Calculated properties

crystal	space group	method	volume [Å³/atom]
orthorhombic CaV2B6	Immm	HSE06 hybrid DFT	9.5
tetragonal LaYCu4O8	I-4	r2SCAN meta-GGA	11.4
monoclinic Fe3Pt2Ni5	P2/m	MACE-MPA-0 (machine-learned potential)	12.4
tetragonal ordered In0.5Al0.5Sb	P-4m2	r2SCAN meta-GGA	32.2